compound & symmetry & system & theory & result \\
\hline
Sc$_5$Al$_3$ & P4/mmm, tetragonal & - & TM & DOS near E$_F$ (about ±0.2 eV) 0.814 states/eV per atom \\
Mo$_3$IrN & Pm$\bar{3}$m, cubic & - & HSE06 hybrid DFT & DOS near E$_F$ (about ±0.2 eV) 0.638 states/eV per atom \\
Co$_3$Ag$_2$Cu$_2$ & Cm, monoclinic & at 5 gigapascals & r2SCAN meta-GGA & DOS near E$_F$ (about ±0.2 eV) 0.529 states/eV per atom; spin polarization around the Fermi energy -53.05 %; largest atomic spin magnetic moment 2.009 μ_B \\
CoAu$_4$Ni$_2$Cu & P4mm, tetragonal & - & optPBE-vdW & DOS near E$_F$ (about ±0.2 eV) 1.093 states/eV per atom; spin polarization around the Fermi energy -50.08 %; largest atomic spin magnetic moment 1.792 μ_B \\